Computed values

compound, case, method, remark, result
bare (-111) surface of monoclinic ZrO₂, "reaction InMe3 → InMe2* + Me* (dissociative adsorption), lateral cell size 1.33 nm²", r²SCAN+rVV10, the saddle may be that of another motion; charges from the smooth valence density, Bader charge of the reacting Zr atom at the transition state 2.62 e; Bader charge of the reacting O atom at the transition state -1.29 e; Bader charge of the reacting In atom at the transition state 1.38 e; Bader charge of the reacting C atom at the transition state -0.40 e
β-ZrF₄(-111) surface, "ligand transfer F* + Zn(C2H5)2 → C2H5* + ZnF(C2H5), which hands C2H5 to a top Zr atom (originally bonded to 6 F), A = 1.80 nm² per surface cell", r²SCAN+rVV10, -, Bader charge of the reacting Zr atom at the transition state 2.75 e; Bader charge of the reacting F atom at the transition state -0.72 e; Bader charge of the reacting Zn atom at the transition state 0.96 e; Bader charge of the reacting C atom at the transition state -0.49 e